First-principles data

When VRuCoSi₃ (R3m) is calculated with WC, the computed band gap is 0.00 eV.
We ran RS-DDH on ordered In₀.₅Al₀.₅P (R3m) and found that its computed smallest direct gap is 2.210 eV. When In0.5Al0.5P (alloy, F-43m) is measured, the smallest direct gap is 2.61 eV (film, 6e+17 carriers per cm³, p-type cladding layer in laser structure, photoreflectance).
When SrCaSc₄O₈ (F4̄3m) is calculated with GGA-PBEsol (remark: without LO-TO splitting), the highest zone-center phonon frequency is 636 cm⁻¹.
We ran GGA-PBEsol on Ga₅AlP₄As₂ (P3m1) (ε_[112̄0] = +1%, uniaxial) and found that its computed smallest direct gap is 0.790 eV.
We ran HSE on Mg3Zn2Te5 (I-4m2) (+2.25% uniaxial strain along [001], other dimensions held) and found that its computed smallest direct gap is 2.530 eV.
We ran r²SCAN on sodium tetrachloroindate (I4̄) (remark: without LO-TO splitting) and found that its highest zone-center phonon frequency is 322 cm⁻¹.
When Ti₂SSeTe₂ (P3m1) (-3.6% (0001) biaxial strain, out-of-plane dimension fixed) is calculated with HSE, the density of states within about 0.2 eV of the Fermi level is 0.319 states/eV per atom.
When Mg2SSe (I-42d) (-3% biaxial strain in the (001) plane) is calculated with TPSS, the computed band gap is 3.17 eV.
We ran r2SCAN+rVV10+SOC on InGa₃AlSb₅ (R3m) and found that its volume is 29.8 Å³ per atom.
We ran HSE on WAg5 (R32) and found that its elastic constant C33 is 187.9 GPa, its elastic constant C44 is 18.46 GPa, its Poisson's ratio (Hill average) is 0.373, its longitudinal speed of sound in a polycrystal is 3.833 km/s, its transverse speed of sound in a polycrystal is 1.724 km/s and its elastic Debye temperature is 225.0 K.
We ran r2SCAN+SOC on BaPt4Ga (F-43m) and found that its formation energy is -0.46 eV per atom.
When CrMo₂Ir₆Zn₃ (Cmmm) is calculated with SevenNet-l3i5 (machine-learned potential), the lowest optical phonon at the zone centre (negative if imaginary) is 72.33 cm⁻¹.
When CsRbLi₂ZrSe₄ (P2) is calculated with GGA-PBEsol (remark: doubtful), the mean electron effective mass is 1.15 electron masses.
When Na₂LiH₂At (I4/mmm) is calculated with r²SCAN, the highest zone-centre vibration of the computed cell is 897.2 cm⁻¹ and the energy of mixing from Na3H2At and Li3H2At in the I4/mmm structure is -7.472 meV/atom.
We ran HSE on CoIrGe2 (Pmn21) (remark: doubtful: it relaxed to a cell whose proportions differ from the given one's by over 8%) and found that its computed band gap is 0.00 eV.
When CaMgGa₃ (I4̄m2) is calculated with BEEF-vdW (remark: without LO-TO splitting), the highest zone-center phonon frequency is 252 cm⁻¹.